Calculated properties

Q: What does RPBE give for S diffusion along the coincidence interface of Ru(0001) with Si-terminated 3C-SiC(111) (4:3 supercell match, relative rotation 30°, with the strain (1.4% and 1.4%) applied to SiC) (remark: the same calculation in r2SCAN missed its lab check; an idealized interface)?
A: The energy barrier for migration along [2-1-10] of the pair formed by S on a Ru site and a Ru vacancy is 1.44 eV, the energy barrier for migration along [01-10] of the pair formed by S on a Ru site and a Ru vacancy is 1.44 eV, the S interstitial/interstitialcy migration energy, [2-1-10] direction is 0.83 eV and the S interstitial/interstitialcy migration energy, [01-10] direction is 0.83 eV.

Q: What does HSE06-D3(BJ)//r2SCAN+rVV10 give for the etch step SF6(g) → F (on 1 Ti) + SF5 (on 1 O) (SF6 breaking its S-F bond) on bare rutile TiO2(110) (1.15 nm² cell) (remark: not checked against measurements; sensitive to the slab's thickness)?
A: The adsorption energy of the unreacted molecule (negative = exothermic) is -0.43 eV and the E(product) − E(separated reactants) is -1.62 eV.

Q: What does LAK ΔSCF on r2SCAN geometries give for an O atom (neighbours In at 2.07 Å (which has 6 O), In at 2.10 Å (4 O), In at 2.11 Å (5 O); 2.62 Å from the defect) at an O vacancy holding one H (charge -1; as H on metal; the missing O was bonded to 4 In; nearest metals In at 1.7 Å, In at 2.3 Å, In at 2.4 Å, In at 2.7 Å and In at 3.2 Å) in a-InGaO (In:Ga = 3:1) (remark: not checked against measurements; a learned potential made the glass; it may ionize in a larger cell; metals trap two of the electrons, and in HSE06 such forms are almost never as stable as charge +1; without the cell's charged background, about 0.2 eV higher per unit of positive charge)?
A: The oxygen 1s core-level binding energy minus its mean value in the film without defects is -0.75 eV.

Q: What does PBEsol ΔSCF on r2SCAN+rVV10 geometries give for a C atom (bonded to 2 H, N and C; C-N 1.47 Å, C-C 1.52 Å; one of 2 alike) of intact adsorbed SiH2(NEt2)2 on Ru(0001) slab with an ordered (2×2) overlayer of O adatoms in threefold hcp positions (¼ monolayer) (coverage = 0.57/nm2) (remark: not checked against measurements; partly dissociated, with a bond stretched by over 18%; at best metastable, as a reacted form is lower; a bond of the surface opens)?
A: The core-level C 1s binding-energy shift (relative to C bonded to 2 H, N and C in gaseous SiH2(NEt2)2, after adding the adsorbate-free surface's work function) is -0.45 eV.